formula	symmetry	system	theory	remark	result	measured
InPd2Ti2(100)	P4/mbm	11.0 Å thick	r2SCAN meta-GGA	-	work function 3.86 eV	-
ScTiIr	P31m	Mn substituting for Ti, 1 in 9	DFT (PBEsol)	-	substitution energy 0.71 eV	-
Sn3GaPt4Ca2	P-4m2	neutral Ca interstitial (Ca_i), supercell size: 30 atoms	DFT (PBEsol)	-	density of states within about 0.4 eV of the Fermi level 0.416 states/eV per atom	-
FeLiCs2Cl6(110)	Fm-3m	7.1 Å thick	r2SCAN+rVV10	not the ground state; doubtful: it includes the strain energy of another functional's geometry	surface energy 0.28 J/m2	-
Al3GaIn4P8	Cm	substitutional Ge impurity at the Al site (Ge_Al) (site 2 of 2), substituted fraction x = 1/6	DFT (PBEsol)	-	substitution energy 1.86 eV	-
MoY3O6	R-3	-	DFT (PBEsol)	-	largest spin moment on one atom 1.861 μB	-
calcium metasilicate (CaSiO3)	Cmcm	-	r2SCAN meta-GGA	-	hole mass (harmonic mean over directions) 1.130 m_e; shear modulus (Hill average) 151.0 GPa; Young's modulus (Hill average) 366.1 GPa; Poisson's ratio (Hill average) 0.212; longitudinal speed of sound in a polycrystal 10.01 km/s; transverse speed of sound in a polycrystal 6.049 km/s	CaSiO3 (wollastonite, P-1): longitudinal speed of sound 7.48 km/s, transverse speed of sound 4.26 km/s
La2Ir2O7	Fd-3m	P substituting for O (next to 4 La), 1 in 28	HSE06 hybrid DFT	-	density of states within about 0.4 eV of the Fermi level 0.244 states/eV per atom	-
Zn2Ag6Au(110)	C2/m	11.4 Å thick	vdW-DF2	-	calculated band gap 0.00 eV	-
PtAgBi2	P-3m1	(10-10) surface, 7.7 Å film	HSE12	-	calculated band gap 0.00 eV	-
RhLiK2H6	Fm-3m	-	HSE06 hybrid DFT	-	formation energy -0.41 eV/atom	-
Mo2TiZrW4S16	Amm2	-	HSE06 hybrid DFT	-	density of states within about 0.4 eV of the Fermi level 0.154 states/eV per atom	-